DFT results

## amorphous WO3, reaction W-O + HCl → W-Cl + H-O of one molecule with one W-O bond, at one 1.93 Å bond picked as typical, with the attacked W bonded to 6 O, and the leaving O to 2 W at an angle of 109° to the bond, with the molecule beside it, before it reacts
r2SCAN+rVV10 results
remark: a learned potential made the glass; its cells are open ones, with large voids
q$_{Bader}$(attacked W): 3.08 e
Bader charge of the leaving oxygen: -1.04 e
Bader charge of the molecule-derived Cl: -0.33 e
Bader charge of the transferred hydrogen: 0.35 e